Q: What does r²SCAN give for a Zn atom (bonded to 4 O; 2.37 Å from the defect) at interstitial H (charge +1; as a hydroxyl; nearest metals Zn at 2.2 Å, Zn at 2.4 Å, Zn at 2.4 Å, Zn at 2.7 Å and In at 2.7 Å) in a-InZnO (In:Zn = 1:5) (remark: not checked against measurements; a learned potential made the glass; includes a lasting rearrangement of the glass; without the cell's charged background, about 0.2 eV higher per unit of positive charge; with the core hole its sign may differ)?
A: The initial-state Zn 1s core-level binding energy shift relative to the Zn average in the defect-free film is 0.08 eV and the change in the atom's initial-state Zn 1s binding energy on introducing the defect is 0.40 eV.

Q: What does r²SCAN give for a Zn atom (bonded to 4 O; 2.88 Å from the defect) at interstitial H (charge +1; as a hydroxyl; nearest metals Zn at 2.4 Å, Zn at 2.5 Å, Zn at 2.5 Å, Zn at 2.6 Å and Zn at 2.6 Å) in a-GaZnO (Ga:Zn = 1:5) (remark: not checked against measurements; a learned potential made the glass; without the cell's charged background, about 0.2 eV higher per unit of positive charge; with the core hole its sign may differ)?
A: The initial-state Zn 1s core-level binding energy shift relative to the Zn average in the defect-free film is -0.24 eV and the change in the atom's initial-state Zn 1s binding energy on introducing the defect is -0.07 eV.

Task: estimate the r²SCAN result for a Zn atom (bonded to 4 O; 2.98 Å from the defect) at an O vacancy holding one H (charge +1; as H on metal; the missing O was bonded to 1 In and 3 Zn; nearest metals Zn at 1.8 Å, Zn at 2.0 Å, In at 2.4 Å, Zn at 2.5 Å and Zn at 3.0 Å) in amorphous In-Zn oxide (In:Zn = 1:3) (remark: not checked against measurements; a learned potential made the glass; without the cell's charged background, about 0.2 eV higher per unit of positive charge; with the core hole its sign may differ).
Answer: initial-state Zn 1s core-level binding energy shift relative to the Zn average in the defect-free film -0.47 eV and change in the atom's initial-state Zn 1s binding energy on introducing the defect 0.19 eV

Q: What does r²SCAN give for a Zn atom (bonded to 4 O; to 5 O without the defect; 3.53 Å from the defect) at interstitial H (charge -1; as a hydroxyl; nearest metals Zn at 2.7 Å, In at 2.7 Å, Zn at 2.8 Å, Zn at 3.1 Å and Zn at 3.1 Å) in a-InZnO (In:Zn = 1:2) (remark: not checked against measurements; a learned potential made the glass; it may ionize in a larger cell; metals trap two of the electrons, and in HSE06 such forms are almost never as stable as charge +1; includes a lasting rearrangement of the glass; without the cell's charged background, about 0.2 eV higher per unit of positive charge; with the core hole its sign may differ)?
A: The initial-state Zn 1s core-level binding energy shift relative to the Zn average in the defect-free film is 0.27 eV and the change in the atom's initial-state Zn 1s binding energy on introducing the defect is -0.24 eV.